We ran DFT (r2SCAN) on Mg3WN4 in Cmcm (metal: Mg, start: crystal) and found that its specific capacity for the first step of reduction by magnesium is 171 mAh/g and its theoretical Mg capacity of the first oxidation plateau is 343 mAh/g.